{"formula": "Na4AgI5", "sg": "R-3m", "xc": "GGA-PBEsol", "elastic-constant Debye temperature TD [K]": 153.8}
{"formula": "BaSrSi", "sg": "F-43m", "xc": "HSE", "cell parameter a [Å]": 7.838, "theoretical density [g/cm³]": 3.491, "nearest-neighbor distance averaged over all atoms [Å]": 3.394, "mean bond length at the Si site for 8-fold coordination [Å]": 3.394}
{"formula": "YSc4InN6", "sg": "P3m1", "case": "neutral N vacancy (site 1 of 6), 36-atom cell, from the pure elements", "xc": "r2SCAN+D3(BJ)-ATM", "E_f [eV]": 3.88}
{"formula": "Ti4InGeC2", "sg": "P-6m2", "case": "(11-20) slab, 6.2 Å film", "xc": "r²SCAN", "nearest-neighbor distance averaged over all atoms [Å]": 2.216, "distance between the top and bottom atomic planes of the slab [Å]": 4.608, "min. internuclear distance [Å]": 1.977}
{"formula": "MnRhBi3", "sg": "C2/m", "case": "Re replacing Mn (10-fold site), 1 in 6", "xc": "r²SCAN", "remark": "doubtful", "substitution energy [eV]": 2.96}
{"formula": "TiCu2Al", "sg": "P63/mmc", "xc": "HSE", "average DOS within approximately ±0.2 eV of the Fermi level [states/eV per atom]": 0.301}
{"formula": "ScGe2", "sg": "Cmcm", "case": "As replacing Ge (next to 2 Ge and 6 Sc), 1 in 36", "xc": "DFT-LDA", "remark": "doubtful: it includes the strain energy of another functional's geometry", "substitution energy [eV]": -0.63}
{"formula": "Mg2YSnN", "sg": "P4/mmm", "case": "neutral C interstitial, 30-atom cell", "xc": "r²SCAN", "average DOS within approximately ±0.4 eV of the Fermi level [states/eV per atom]": 0.097}
{"formula": "Ta3WMo", "sg": "C2/m", "case": "(100) slab, 13.1 Å film", "xc": "GGA-PBEsol", "average DOS within approximately ±0.2 eV of the Fermi level [states/eV per atom]": 0.926}
{"formula": "ordered Hf0.5Ti3.5CN", "sg": "Pmm2", "case": "neutral N-on-C antisite (site 1 of 2), 36-atom cell, from the pure elements", "xc": "HSE", "remark": "doubtful: it includes the strain energy of another functional's geometry", "E_f [eV]": -1.86}
{"formula": "NbAu4", "sg": "I4/m", "case": "(110) slab, 13.5 Å film", "xc": "GGA-PBEsol", "E_surf [J m⁻²]": 1.28}
{"formula": "La2Pt3GaSi4", "sg": "C222", "xc": "GGA-PBEsol", "average DOS within approximately ±0.4 eV of the Fermi level [states/eV per atom]": 0.331}